Formula & Case & Functional & Remark & log10[uptake rate on Mo(110) / uptake rate on Si3N4] at 250 °C & log10[uptake rate on Mo(110) / uptake rate on Si3N4] at 400 °C & log10[uptake rate on Mo(110) / uptake rate on Si3N4] at 550 °C \\
\hline
bare Mo(110) versus amorphous Si3N4 with 4.3 NH2 and 4.3 NH per nm² & initial uptake of MoOF4 after the inhibitor bis(dimethylamino)dimethylsilane (100 Pa; a layer with a one-molecule gap in each cell wherever it stays), at 10 Pa precursor & transition-state theory on rev-vdW-DF2//r2SCAN+rVV10 (no better than guessing on published processes) & this method missed its lab check on sticking probabilities; first steps on ideal surfaces, not a film's selectivity; one patch of a glass that a learned potential made; the slab has a lower form; this approach missed its lab check on selectivity; uptake on Mo(110) is rough & 0.0 & 0.1 & 0.2 \\